First-principles data

| Crystal | Symmetry | Theory | Remark | Electron effective mass [m₀] |
|---|---|---|---|---|
| KLiMgTe₂ | I4̄m2, No. 119 | WC | - | 0.21 |
| Cs4Na2Li2TeSe3 | Fmm2 | optB88-vdW | - | 0.24 |
| MgZn₂As₂ | P3̄m1, No. 164 | r2SCAN | - | 0.18 |
| Cu₂CdGeSSe₃ | Cm, No. 8 | HSE06 | - | 0.12 |
| ordered In₀.₅Ga₀.₅S | P3m1, No. 156 | LDA | - | 0.15 |
| Al₂In₂P₃Sb | Pmm2, No. 25 | PBEsol | - | 0.15 |
| Ga₄Al₄TeSe₇ | P3m1, No. 156 | HSE06+D3(BJ) | - | 0.58 |
| Al₃NP₂ | C222, No. 21 | HSE06 | - | 0.25 |
| SrIn2P2 | R-3m | PBEsol | doubtful: the gap is so narrow that the bands may be inverted | 0.05 |
| ordered CdS₀.₇₅Te₀.₂₅ | Pmn2₁, No. 31 | HISS | - | 0.16 |
| K₂Na₂SeTe | P4mm, No. 99 | PBEsol | - | 0.23 |
| CsLiCdTe₂ | I4̄m2, No. 119 | PBEsol | - | 0.16 |
| ordered Ge₀.₇Si₀.₃ | Imm2, No. 44 | r2SCAN | - | 0.26 |
| CdB₂TiO₆ | R3̄, No. 148 | r²SCAN+rVV10 | - | 2.40 |
| Ge5C3 | I-42m | PBEsol | doubtful: the gap is so narrow that the bands may be inverted | 0.12 |
| ordered Mg₀.₅Hg₀.₅S | R3̄m, No. 166 | r²SCAN+D3(BJ) | doubtful | 0.29 |
| Li₂Ga₂SeS₃ | C2, No. 5 | PBEsol | - | 0.30 |
| chalcopyrite ZnSiSb₂ | - | optB88-vdW | doubtful: the gap is so narrow that the bands may be inverted | 0.02 |
| In₂GaAl₂P₅ | I4̄m2, No. 119 | PBEsol | doubtful | 0.26 |
| SrCaC₂O₆ | R3̄, No. 148 | PBEsol | - | 1.62 |
| In₂BP₃ | I4̄m2, No. 119 | r2SCAN | doubtful | 0.26 |
| MgHgZnSe3 | Pmm2 | PBEsol | - | 0.07 |
| RbNa₂H₃ | Immm, No. 71 | PBEsol | doubtful | 0.65 |
| BaSrTeBr₂ | P2/m, No. 10 | TASK | - | 0.62 |